Calculated properties

Q: What does r2SCAN with semicore states give for a Zn atom (bonded to 4 O at 1.92 to 1.98 Å) in a-InGaZnO4 (low density, 5.53 g/cc) (defect-free, quenched sample 2) (remark: such values missed their lab check; a learned potential made the glass)?
A: The ⁶⁷Zn quadrupolar coupling constant C_Q is -5.5 MHz.